Simulation summary

* monoclinic HfO2 in P21/c, F on O's site next to a vacancy of O, charge -2, spin 1/2, on the O site with 4 Hf at a mean 2.20 Å and the O site with 3 Hf at a mean 2.08 Å, about C1 symmetry, nucleus: O with 3 Hf at 2.02 to 2.11 Å, 3.63 Å from the atom with the most spin: HSE06 hybrid DFT isotropic ¹⁷O HFCC -7.42 MHz, anisotropic ¹⁷O hyperfine coupling constant b (A∥ = a + 2b) -1.95 MHz, ¹⁷O C<sub>Q</sub> 1.07 MHz, η 0.70, net unpaired spin inside the atomic Voronoi polyhedron 0.043 electrons, s-orbital spin population in the atom's PAW sphere 0.001 electrons
* alpha-quartz SiO<sub>2</sub> in P3<sub>2</sub>21, no. 154, Se at the O position (Se<sub>O</sub>), charge +1, spin 1/2, about C1 symmetry, nucleus: O with 2 Si at 1.58 to 1.62 Å, 3.12 Å from the atom with the most spin: HSE06 hybrid DFT isotropic ¹⁷O HFCC -1.99 MHz, anisotropic ¹⁷O hyperfine coupling constant b (A∥ = a + 2b) -3.99 MHz, ¹⁷O C<sub>Q</sub> -5.32 MHz, η 0.29, net unpaired spin inside the atomic Voronoi polyhedron 0.023 electrons, spin-up minus spin-down p occupation in the atom's PAW sphere 0.018 electrons
* alpha-Al<sub>2</sub>O<sub>3</sub> in R-3c, no. 167, C at the Al position (C<sub>Al</sub>), charge +3, spin 1, about C1 symmetry, nucleus: O with 3 Al at 1.88 to 2.00 Å, with the most spin, mean of 2 alike: PBEsol on HSE06 geometries isotropic ¹⁷O HFCC -12.0 MHz, anisotropic ¹⁷O hyperfine coupling constant b (A∥ = a + 2b) -41.9 MHz, ¹⁷O C<sub>Q</sub> -7.46 MHz, net unpaired spin inside the atomic Voronoi polyhedron 0.558 electrons
* HfZrO4 in Pc, C on O's site next to a vacancy of O, polar orthorhombic phase, Hf and Zr in alternate (001) planes, charge +3, spin 1/2, on the O site with 1 Hf and 2 Zr at a mean 2.11 Å and the O site with 2 Hf and 1 Zr at a mean 2.11 Å, about C1 symmetry, nucleus: O with 2 Hf at 2.13 to 2.28 Å and 2 Zr at 2.16 to 2.22 Å, 2.69 Å from the atom with the most spin: DD-PBE0 on HSE06 geometries isotropic ¹⁷O HFCC -5.79 MHz, anisotropic ¹⁷O hyperfine coupling constant b (A∥ = a + 2b) -5.65 MHz, ¹⁷O C<sub>Q</sub> -0.69 MHz, net unpaired spin inside the atomic Voronoi polyhedron 0.039 electrons
* MgO, N at the O position (N<sub>O</sub>), charge +2, spin 1/2, about C2v symmetry, nucleus: O with 1 N at 1.46 Å and 4 Mg at 1.98 to 2.29 Å, 1.46 Å from the atom with the most spin: HSE06 hybrid DFT (remark: this charge is never the stable one) isotropic ¹⁷O HFCC -13.4 MHz, anisotropic ¹⁷O hyperfine coupling constant b (A∥ = a + 2b) -24.2 MHz, ¹⁷O C<sub>Q</sub> -13.6 MHz, η 0.30, net unpaired spin inside the atomic Voronoi polyhedron 0.124 electrons, s-orbital spin population in the atom's PAW sphere 0.002 electrons
* beta-Ga<sub>2</sub>O<sub>3</sub> in C2/m, no. 12, Mg at the Ga position (Mg<sub>Ga</sub>), charge 0, spin 1/2, on the Ga site with 6 O at a mean 2.00 Å, about C1 symmetry, nucleus: O with 2 Ga at 1.81 to 1.82 Å and 1 Mg at 1.98 Å, 2.86 Å from the atom with the most spin: r²SCAN on HSE06 geometries (remark: in a test radical the isotropic part was over 25% off the all-electron value) isotropic ¹⁷O HFCC -10.8 MHz, anisotropic ¹⁷O hyperfine coupling constant b (A∥ = a + 2b) -11.4 MHz
* anatase (TiO<sub>2</sub>), Fe at the Ti position (Fe<sub>Ti</sub>), charge -1, spin 5/2, about D2d symmetry, nucleus: O with 2 Ti at 1.88 to 1.95 Å and 1 Fe at 1.98 Å, 1.98 Å from the atom with the most spin, mean of 4 alike: DD-PBE0 on HSE06 geometries isotropic ¹⁷O HFCC -13.8 MHz, anisotropic ¹⁷O hyperfine coupling constant b (A∥ = a + 2b) -2.02 MHz, ¹⁷O C<sub>Q</sub> -1.47 MHz, net unpaired spin inside the atomic Voronoi polyhedron 0.100 electrons
* ZnO, Co at the Zn position (Co<sub>Zn</sub>), charge +1, spin 2, about Cs symmetry, nucleus: O with 4 Zn at 1.95 to 1.98 Å, 4.96 Å from the atom with the most spin, mean of 6 alike: PBEsol on HSE06 geometries (remark: not a gapped ground state in this method) isotropic ¹⁷O HFCC -0.50 MHz, anisotropic ¹⁷O hyperfine coupling constant b (A∥ = a + 2b) -0.34 MHz, ¹⁷O C<sub>Q</sub> -0.36 MHz, net unpaired spin inside the atomic Voronoi polyhedron 0.006 electrons
* monoclinic ZrO<sub>2</sub>, Cl at the O position (Cl<sub>O</sub>), charge +2, spin 1/2, on the O site with 3 Zr at a mean 2.09 Å, about C1 symmetry, nucleus: O with 3 Zr at 2.05 to 2.18 Å, 2.62 Å from the atom with the most spin: HSE06 hybrid DFT (remark: this charge is never the stable one) isotropic ¹⁷O HFCC -11.5 MHz, anisotropic ¹⁷O hyperfine coupling constant b (A∥ = a + 2b) -10.3 MHz, ¹⁷O C<sub>Q</sub> -0.99 MHz, η 0.54, net unpaired spin inside the atomic Voronoi polyhedron 0.059 electrons, s-orbital spin population in the atom's PAW sphere 0.002 electrons
* ZnGaInO<sub>4</sub> in P2/m, no. 10, Zn on the In site (Zn<sub>In</sub>), Ga and Zn ordered in rows, charge 0, spin 1/2, on the In site with 6 O at a mean 2.19 Å, about C2h symmetry, nucleus: O with 1 Ga at 1.90 Å and 2 In at 2.16 Å, 2.82 Å from the atom with the most spin, mean of 2 alike: HSE06 hybrid DFT isotropic ¹⁷O HFCC 5.76 MHz, anisotropic ¹⁷O hyperfine coupling constant b (A∥ = a + 2b) 0.23 MHz, ¹⁷O C<sub>Q</sub> -2.42 MHz, η 0.80, net unpaired spin inside the atomic Voronoi polyhedron -0.005 electrons, s-orbital spin population in the atom's PAW sphere -0.001 electrons
* zircon-type ZrSiO<sub>4</sub>, N at the O position (N<sub>O</sub>), charge 0, spin 1/2, about Cs symmetry, nucleus: O with 1 Si at 1.63 Å and 2 Zr at 2.13 to 2.29 Å, 2.86 Å from the atom with the most spin, mean of 2 alike: r²SCAN on HSE06 geometries (remark: in a test radical the isotropic part was over 25% off the all-electron value) isotropic ¹⁷O HFCC -2.88 MHz, anisotropic ¹⁷O hyperfine coupling constant b (A∥ = a + 2b) -2.00 MHz